DFT results

CeNi$_{4}$PdH$_{7}$ (cerium nickel palladium hydride) in F$\bar{4}$3m was studied in r²SCAN, where its net magnetization equals 0.07 μB/atom.
Within r²SCAN+rVV10, C$_{14}$H$_{22}$Cu$_{3}$O$_{16}$S$_{2}$ in P$\bar{1}$ is found to have a net magnetization of 0.00 μB/atom.
Within r²SCAN+rVV10, FePtSe$_{4}$ (iron platinum selenide) in C2/m is found to have a net magnetization of 0.00 μB/atom.
Within r²SCAN+U, Fr$_{2}$TlCrF$_{6}$ (francium thallium chromium fluoride) in Fm$\bar{3}$m is found to have a net magnetization of 0.30 μB/atom.
AgCuPuS$_{3}$ (silver copper plutonium sulfide) in P$\bar{1}$ was studied in r²SCAN, where its net magnetization equals 0.67 μB/atom.
NbFeB (niobium iron boride) in Pnma was studied in r²SCAN, where its net magnetization equals 0.65 μB/atom.
LiEuLuSe$_{3}$ (lithium europium lutetium selenide) in C2/m was studied in r²SCAN, where its net magnetization equals 0.00 μB/atom.
Within r²SCAN, the Y-Sc-Zn compound Y$_{3}$ScZn$_{2}$ in P4/mmm is found to have a net magnetization of 0.38 μB/atom.
Within r²SCAN+U, MnSO$_{3}$ in P2$_{1}$/c is found to have a net magnetization of 0.00 μB/atom.
Ca3Cu3(AsO4)4 in C2 was studied in r²SCAN+U, where its net magnetization equals 0.04 μB/atom.
Ta$_{3}$MnGa$_{2}$C$_{2}$ (tantalum manganese gallium carbide) in P3m1 was studied in r²SCAN, where its net magnetization equals 0.37 μB/atom.
the Mg-Co compound Mg$_{4}$Co in Ibam was studied in r²SCAN, where its net magnetization equals 0.27 μB/atom.